We ran ωB97M-V/SMD//B3LYP-D4 with no outer waters on [Cu(C₂F₃O₂)(H₂O)₃](aq) (distorted tetrahedral, singlet, ligand bound by 1 carboxyl O; ligand, in any protonation state: trifluoroacetate) and found that its HOMO energy level (E_HOMO) is -8.280 eV, its LUMO energy level (E_LUMO, potentially a diffuse state) is 0.523 eV, its implicit-solvent free energy of solvation is -103.8 kJ mol⁻¹ and its dipole moment is 11.56 D.

We ran transition-state theory on HSE06-D3(BJ)//r2SCAN+rVV10 on the ligand transfer F* + CCl4 → Cl* + CFCl3, which hands Cl to a top Zr atom (originally bonded to 6 F) on (100) surface of β-ZrF₄ (1.54 nm² cell) (remark: r2SCAN+rVV10 missed its lab check on barriers) and found that its common logarithm of the reaction frequency per free site in s⁻¹ at 150 °C, gas supplied at 1 Torr is -1.6, its common logarithm of the reaction frequency per free site in s⁻¹ at 250 °C, gas supplied at 1 Torr is -1.0, its common logarithm of the reaction frequency per free site in s⁻¹ at 350 °C, gas supplied at 1 Torr is -0.6, its common logarithm of the elementary-step rate constant in s⁻¹ at 150 °C, referenced to the adsorbed state is 4.8, its common logarithm of the elementary-step rate constant in s⁻¹ at 250 °C, referenced to the adsorbed state is 6.3 and its common logarithm of the elementary-step rate constant in s⁻¹ at 350 °C, referenced to the adsorbed state is 7.3.